Computed values

Crystal  Space group  Theory  Mean Bader atomic volume of cadmium [Å³]  Mean Bader atomic volume of zinc [Å³]  Mean Bader atomic volume of oxygen [Å³]
CdZnO<sub>2</sub>  #8  DFT-r2SCAN  15.1  10.8  13.1